formula  symmetry  case  method  remark  result
α-tin(II) oxide  #129  (In_{Sn}–V_{Sn}) defect complex  DFT-HSE06  -  transition level above valence band (-1/-3) 0.28 eV; transition level below conduction band (-1/-3) 0.34 eV
2H-MoS2  P63/mmc  (0001) surface, ending in S over Mo  r²SCAN+rVV10  -  theoretical gap at face 1.04 eV
SrZn2Ge2  I4/mmm  Ge and Zn on each other's sites, charge: 0  DFT-r2SCAN  -  energy to exchange two nearby atoms 0.78 eV
AgZnVO₄  #82  point defect Co_{Zn}  DD-RSH-CAM  further charges may be stable  transition level above valence band (+3/+1) 0.65 eV; transition level below conduction band (+3/+1) 4.96 eV; transition level above valence band (+1/0) 1.67 eV; transition level below conduction band (+1/0) 3.93 eV; transition level above valence band (0/-1) 4.19 eV; transition level below conduction band (0/-1) 1.42 eV